Computed values

rhombohedral ordered Sn0.1Ge0.8Si0.1 (R3m) / DFT-LDA / DOS within ~0.4 eV of E_F: 0.058 states/eV per atom
Zr3TiTa2Ge4 (Amm2) / MS2 / DOS within ~0.4 eV of E_F: 0.496 states/eV per atom
CuGaW2O8 (C2/c), F substituting for O (next to 1 Cu and 2 W), 1 in 32 / HSE / theoretical E_gap (HOMO-LUMO): 0.980 eV / total spin moment per cell: 1 μB / largest single-site spin moment (m_max): 0.435 μB
rhombohedral Ga13C2 (R-3m) / PET-OMat-S (machine-learned potential) / bulk elastic modulus: 58 GPa
FeSi-type PdAl / OFR2 / DOS within ~0.4 eV of E_F: 0.274 states/eV per atom
rhombohedral NdAl3B4O12 (R32), neutral antisite B on the Al sublattice (BAl), 40 atoms/cell / TASK / total spin moment per cell: 6 μB / largest single-site spin moment (m_max): 2.871 μB
triclinic Y3RhSi3 (P-1), neutral missing Y atom (VY) (16-fold site), 28 atoms/cell / r²SCAN / mean radial displacement of the defect's first coordination shell (positive outward): -0.025 Å / maximum atomic displacement in the host lattice: 0.128 Å
KNaZnSe2, thin film exposing the (001) face, around 8 Å in thickness, indices relative to the ordered structure's axes, outermost Se exchanged for Te / HSE / theoretical lowest direct bandgap: 2.780 eV
Fe5Pt3Pd2 (P4/mmm), (101) surface, 10.6 Å film / MGGAC / WF: 4.47 eV
orthorhombic YPtAg (Cmcm) / r²SCAN / E_form: -0.89 eV/atom
tetragonal Fe4Pt (I4/m), (110) slab, 13.8 Å slab / HISS (remark: doubtful) / WF: 3.45 eV
tetragonal Co2Pt (I4/mmm), (110) slab, 9.3 Å slab / GGA-PBEsol / WF: 5.12 eV
PtNi3CuAl3 (P4mm), Rh substituting for Pt, 1 in 4 / GGA-PBEsol / substitution energy: 0.12 eV
monoclinic Rb2AgCl7 (C2/m) / HSE / length of lattice vector a: 11.54 Å / b lattice parameter: 6.991 Å / unit-cell parameter c: 9.025 Å / ρ_calc: 2.686 g/cm3 / mean nearest-neighbour distance: 2.512 Å / lattice angle β of the conventional cell: 116.5 °
L10 titanium aluminide, substitutional Fe impurity at the Al site (FeAl), 6.25% Fe substitution / PBEsol+DMFT / max. long-lived d moment (PM state): 0.535 μB / maximum short-time (τ = 0) d-shell moment: 1.899 μB
trigonal Mg2Sc3Pd4 (P-3m1), (10-10) slab, 7.9 Å slab / GGA-PBEsol / WF: 3.62 eV
monoclinic HfSnS4 (C2/c) / HSE06+D3 / length of lattice vector a: 12.16 Å / b lattice parameter: 7.319 Å / unit-cell parameter c: 6.286 Å / ρ_calc: 5.051 g/cm3 / mean nearest-neighbour distance: 2.515 Å / lattice angle β of the conventional cell: 90.94 °
monoclinic ordered Zr0.5Ti0.5SSe (P2/m), nanosheet, thickness 1 layer / mBEEF (remark: doubtful: it includes the strain energy of another functional's geometry) / E_form: -1.40 eV/atom
cubic Ti2WAl (Fm-3m) / AM05 (remark: doubtful: it includes the strain energy of another functional's geometry) / E_form: -0.25 eV/atom
orthorhombic W2Ru2CuNi3 (Fmmm) / MACE-MPA-0 (machine-learned potential) / bulk elastic modulus: 257 GPa
hexagonal Ca6PdSb2 (P-62m) / GGA-PBEsol / c33: 63.23 GPa / c44: 22.94 GPa / VRH Poisson's ratio: 0.271
tetragonal Cd2OSe (I-42d) / r²SCAN / G_VRH: 15.74 GPa / VRH Young's modulus: 44.14 GPa / c11: 85.61 GPa / c12: 69.26 GPa / c13: 70.41 GPa / c33: 85.30 GPa
cubic RhPtGe (F-43m) / vdW-DF2 / DOS within ~0.4 eV of E_F: 0.455 states/eV per atom
CoIn2, thin film exposing the (101) face, t ≈ 8 Å, outermost Co atoms replaced with Ni / HSE (remark: doubtful: the cells may be in different spin or electronic states, so their differences needn't come from the stated change) / DOS within ~0.2 eV of E_F: 0.521 states/eV per atom